Formula; Space group; System; Functional; Remark; Result
monoclinic ZrO2; P21/c; Ge on Zr's site next to a vacancy of O, charge -1, spin 1/2, on the O site with 3 Zr at a mean 2.09 Å, about C1 symmetry, nucleus: Zr with 6 O at 2.03 to 2.19 Å, 3.5 Å from the atom with the most spin; HSE; the isotropic part lacks core polarization; axial hyperfine parameter b of ⁹¹Zr (defined by A∥ = a + 2b) -4.74 MHz
fluorinated monoclinic HfO2(-111), with 18.3 F per nm²; -; "reaction Hf(OH)3* + F* + H2O(g) → Hf(OH)4* + HF(g) at a top Hf atom (originally bonded to 6 F; already out on the surface, 6.3 Å from its lattice site), in a rebuilt form of the surface, 1.31 nm² cell"; ωB97M-V//r²SCAN+rVV10; "not checked against measurements; a state is an ion pair, not a neutral adsorbed molecule; a state may be metastable; includes a rearrangement of the surface; the surface has many rebuilt forms, and lower ones may exist; the surface is metastable, as it has a lower form"; energy change on ligand uptake 0.14 eV
low quartz (SiO2); -; Al_Si–N_O complex, ground-state structure at each charge state q; r²SCAN; "the pair may not be bound; the supercell may bias an open shell's anisotropy; not checked against measurements"; "formation energy shift per percent of tensile biaxial (001) strain, q = -1, at EF = EV -61 meV/%; lowest slope of formation energy vs. tensile strain among defect orientations, uniaxial stress along [100], charge -1, Fermi level at the valence band maximum -44 meV/%; max ∂E_form/∂ε for [100] uniaxial stress, tension positive, maximum taken over orientations, charge state q = -1, εF = VBM -8 meV/%"
C; Fd-3m; O on C's site next to a vacancy of C, net spin 1 μB at charge +1 and 2 μB at charge 0; r²SCAN; may be a broken-symmetry spin state; "configuration coordinate displacement ΔQ for the +1/0 transition 0.34 amu^½ Å; ΔR_max between charge states +1 and 0 0.05 Å"
wurtzite GaN; -; Ag_i, charge +2, spin 1/2, about Cs symmetry, nucleus: Ga with 4 N at 1.85 to 2.11 Å, 1 Ag at 2.35 Å and 3 Ga at 2.58 to 2.67 Å, part of the defect, 3.54 Å from the atom with the most spin; r²SCAN on HSE06 geometries; "the isotropic part lacks core polarization; in a test radical the isotropic part was over 25% off the all-electron value"; "A_iso(⁶⁹Ga) 22.1 MHz; Ga-69 dipolar hyperfine constant A_dip (A∥ = A_iso + 2A_dip) 0.56 MHz"
In-Ga-Zn oxide (amorphous, 3:1:1 metal atomic ratio); -; "O atom (bonded to 3 In and 1 Ga; 3.47 Å from the defect) at an O vacancy with one H 2.2 Å away (charge -1; as H on metal; the missing O was bonded to 4 In; the metals nearest to the vacant site are In at 1.8 Å, In at 2.0 Å, In at 2.4 Å, In at 2.6 Å and In at 3.7 Å)"; r²SCAN; "such values missed their lab check; a learned potential made the glass; it may ionize in a larger cell; metals trap two of the electrons, and in HSE06 such forms are almost never as stable as charge +1"; "¹⁷O C_Q -2.11 MHz; quadrupolar asymmetry parameter ηQ 0.85"
non-crystalline HfO2 carrying 6.7 OH per nm² of surface; -; "Cl atom (in AlCl2; bonded to Al; accepting 2 H bonds from O) of the adsorbed product of the step O-H* + AlCl3 → O-AlCl2* + HCl, coverage 0.84 × 10¹⁴ cm⁻²"; PBEsol ΔSCF on r²SCAN+rVV10 geometries; "not checked against measurements; one small patch, and a learned potential made the glass; the product may have lower forms"; chemical shift ΔEb of the chlorine 2p3/2 binding energy relative to chlorine bonded to aluminum in AlCl3 vapour -2.80 eV
chlorine substituting for Co at the Σ5 (310)[001] symmetric tilt grain boundary in fluorite CoSi2; -; segregant areal density 1.12 nm^-2; GGA-PBEsol; "not checked against measurements; a lower structure may exist"; E_seg (best site, relative to the matching site in bulk CoSi2, negative if bound) -0.45 eV
aqueous reaction C6H16Si4 (SMILES C1[SiH]2C[SiH]3C[SiH]1C[SiH](C2)C3) + HF → C6H17FSi4 (SMILES C[SiH]1C[SiH]2C[SiH](F)C[SiH](C1)C2); -; undissociated species, c = 1 mol/L, pure H2O as implicit solvent only; ωB97M-V/C-PCM//B3LYP-D4; checked against only a few measurements; ΔG at 25 °C -96.9 kJ mol⁻¹
strontium-doped Hf0.5Zr0.5O2 in the polar Pca2_1 phase, Sr on 3.12% of cation sites with compensating V_O on 1.56% of O sites; -; (001) epitaxial film, +2% biaxial strain, alloy modeled by one Zr16Hf15SrO63 SQS, polarization reversal of 32 formula units along the lowest path found without constraints; HSE06 on r²SCAN+rVV10 geometries; "not checked against measurements; the path passes a structure below both polar states; its saddle is one of uniform reversal"; polarization switching barrier 9.3 meV per formula unit
gas-phase reaction HfCl4 + SiH3NHSiH3 → Hf(N(SiH3)2)Cl3 + HCl; -; "second reactant: a molecular model of an imide bridge; surface modeled: silicon nitride"; ωB97X-D3(BJ); -; S(products) − S(reactants) at 298 K and 1 bar -21.4 J/(mol K)
clean GaAs(110); -; "band of the antisymmetric deformation of CH3 bonded to Si (mixed with the antisymmetric deformation of CH3 bonded to N; umbrella of CH3 bonded to N; 7 modes per cell) at the reacting site after the step SiMe3(NMe2) → SiMe3* + NMe2*, 1.4 nm² surface cell"; GGA-PBEsol; "not checked against measurements; the product may have lower forms"; infrared intensity per cell for polarization perpendicular to the surface 5.0 km/mol
reaction Cu(Me-amd)* → Cu* + Me-amd* on Al-terminated θ-CuAl2(001) precovered with 6.8 CH3 per nm²; -; 1.46 nm² cell, Me-amd: N,N'-dimethylacetamidinate; harmonic transition-state theory on optB88-vdW//rev-vdW-DF2; "the same calculation in rev-vdW-DF2 missed its lab check on clean surfaces' barriers; the saddle has no imaginary mode on a rigid slab; the surface itself rearranges; the layer rearranges into a higher form than its reference, and a lower one may exist; may be too fast, as any rise to the separated fragments isn't counted"; log10(sr) at 300 °C, with sr the reactive sticking coefficient without blocking by the layer 0.0
rhombohedral LaAlO3; R-3c; Zn on Al's site, in its lowest form at each charge; HSE; "rough, as the host's stress is far from linear; the supercell may bias an open shell's anisotropy; not checked against measurements"; "formation energy relative to the unstrained crystal at +1.5% hydrostatic volume strain, defect charge 0 -173 meV; E_form(ε_biax = +2%) − E_form(ε_biax = 0), (001) plane, q = 0 -487 meV; formation energy at -1% strain under [100] uniaxial stress relative to the unstrained crystal, charge state 0, energetically most favourable orientation 35 meV; formation energy at +1% strain under [100] uniaxial stress relative to the unstrained crystal, charge state 0, energetically most favourable orientation -48 meV"
Al(N(CH3)2)3 adsorbed on Al-terminated RuAl(100) precovered with 14.9 Al per nm²; -; 1.61 nm² cell; rev-vdW-DF2; "this method missed its lab check on clean surfaces; the surface itself rearranges; the layer is metastable"; "E_ads (negative if bound) -2.36 eV; adsorption energy relative to that on the clean surface (positive = destabilized) 0.60 eV"
solid C18H45B3N6 (SMILES CC(C)N(B1NB(N(C(C)C)C(C)C)NB(N(C(C)C)C(C)C)N1)C(C)C); -; molecular crystal, space group Cc, 2 formula units per primitive cell; r²SCAN-D4//rev-vdW-DF2; the same calculation in rev-vdW-DF2 missed its lab check on differences between like compounds; "electronic energy change on sublimation (no vibrational terms) 119.9 kJ mol⁻¹; sublimation enthalpy ΔH_sub at 298 K 117.7 kJ mol⁻¹; ΔE_disp (D4 part of the static sublimation energy) 87.7 kJ mol⁻¹"
a-InGaO (In:Ga = 1:1); -; "O atom (neighbours In at 2.22 Å (which has 5 O), In at 2.24 Å (5 O), Ga at 2.24 Å (5 O), In at 2.30 Å (5 O); 2.42 Å from the defect) at an O vacancy (charge +2; the missing O was bonded to 2 In and 1 Ga; nearest metals In at 1.9 Å, In at 2.3 Å, Ga at 2.6 Å, Ga at 3.1 Å and In at 3.2 Å), smeared by 1 eV, energy axis anchored to the peak position measured for ZnO"; r²SCAN with a full core hole; "not checked against measurements; a learned potential made the glass"; "absolute height of the 1st of 2 peaks in the oxygen K-edge absorption spectrum 1.27 Mb; peak absorption cross section at the oxygen K edge (2nd peak out of 2) 0.90 Mb"
pristine (010) facet of Pnma NiSi (smallest lattice constant b); -; "Cl atom (in Cl3Nb; bonded to Nb, and to Si of the surface; Cl-Nb 2.91 Å, Cl-surface Si 2.13 Å) of reacted NbCl5 (split into Cl3Nb (on Ni and Si), Cl (on Si) and Cl (on Ni and Si)), coverage 0.89 × 10¹⁴ cm⁻²"; RPBE ΔSCF on r²SCAN+rVV10 geometries; "its lab check passed, but had no case like this; the thin slab distorts; the surface is metastable, as it has a lower form; other products may be lower"; Cl 2p3/2 core-level binding energy relative to EF (calibrated against one experimental peak) 198.58 eV
In-Ga-Zn oxide (amorphous, 4:1:1 metal atomic ratio); -; "O atom (bonded to 2 In and 1 Ga; 3.94 Å from the defect) at an O vacancy (charge +2; the missing O was bonded to 4 In; nearest metals In at 2.2 Å, In at 2.4 Å, In at 2.5 Å, In at 2.7 Å and In at 3.6 Å)"; r²SCAN; "such values missed their lab check; a learned potential made the glass"; "¹⁷O C_Q 5.77 MHz; quadrupolar asymmetry parameter ηQ 0.46"
clean, distorted cubic TaN(100) surface; -; "surface Ta atom (bonded to 5 N, and to C of the adsorbate; 0.6 Å below the adsorbate-free surface's top heavy atom; one of 2 alike) beside intact adsorbed CoCp2, coverage 0.65 × 10¹⁴ cm⁻²"; PBEsol ΔSCF on r²SCAN+rVV10 geometries; "its lab check passed, but had no case like this; the thin slab distorts; the surface is metastable, as it has a lower form; partly dissociated, with a bond stretched by over 18%; the slab is probably too thin, so it may be 0.4 eV off; its calibration, in a metal, may not carry over"; Ta 4f7/2 core-level binding energy relative to EF (calibrated against one experimental peak) 23.63 eV
TiAlN2; I41/amd; He migration by the interstitial mechanism; r²SCAN; not checked against measurements; "migration energy for three-dimensional diffusion excluding zero-point energy 0.35 eV; migration energy for three-dimensional diffusion including zero-point energy 0.32 eV"
β-Si3N4; -; Ge_Si–H_i complex, spin state with total moment 1 μB for defect charge -2 and 0 μB for defect charge -3, metastable form of the defect at charge -3; HISS; "it has rearranged away from the named sites; one charge is never the lowest (negative U); the pair isn't bound at some charges; such values missed their lab check"; "vertical electron photoionization energy of the defect in charge state -3 1.38 eV; vertical PL energy, valence band hole captured by the defect at q = -3 5.25 eV"
AlN (wurtzite), Mg content 8.33% and V content 4.17% of cation sites; -; σ = 0, Al42Mg4V2N48 SQS (one configuration), homogeneous P reversal, wurtzite → h-BN-like → inverted wurtzite; GGA-PBEsol; "the same calculation in r2SCAN+rVV10 missed its lab check; real films switch at far lower fields"; "forward intrinsic coercive field (maximum-slope estimate from the switching path) 21.9 MV/cm; backward intrinsic coercive field (maximum-slope estimate from the switching path) 22.0 MV/cm"
hexagonal La2O3; P-3m1; F_O–Ge_La complex, charge +1, spin 1/2, on the O site with 6 La at a mean 2.73 Å, about Cs symmetry, nucleus: La with 6 O at 2.33 to 2.69 Å and 1 F at 2.69 Å, 3.97 Å from the atom with the most spin, mean of 2 alike; DD-PBE0 on HSE06 geometries; this charge is never the stable one; atomic spin population (Voronoi partitioning) 0.005 electrons